DFT results

Formula; Space group; System; Method; Remark; Defect formation enthalpy with the Fermi energy at midgap [eV]; q minimizing the formation energy E_f(q) at E_F = E_g/2 above the VBM [e]; ΔE_f(q = -1) with the Fermi energy at the VBM [eV]
HfO2; P42/nmc; Er on Hf's site, with the pure elements as reservoirs; HSE06 hybrid DFT; "a hybrid suits this metal reservoir poorly; the guest's 4f shell is frozen; not checked against measurements"; 0.50; -1; 3.66